Q: What does HSE06 hybrid DFT give for a Si dangling bond (backed by one Ge, one O and one Si) with added NH2 near the interface of HfO2/SiO2 on Si0.75Ge0.25(001) strained to Si (0.6 Å into the Si0.75Ge0.25 from interface 1, the upper (001) face of Si0.75Ge0.25 against SiO2) (remark: one site in one model; shallow levels aren't counted; a lower structure may be missing)?
A: The q (E_VBM ≤ E_F ≤ E_CBM, Si0.75Ge0.25) is 0.00 e.

Q: What does HISS give for an O vacancy near the interface of SiO2 on Si0.75Ge0.25(110) strained to Si (4.7 Å into the amorphous SiO2 from interface 2, at a site bonded to 2 Si) (remark: one site in one model; shallow levels aren't counted)?
A: The q (E_VBM ≤ E_F ≤ E_CBM, Si0.75Ge0.25) is 0.00 e.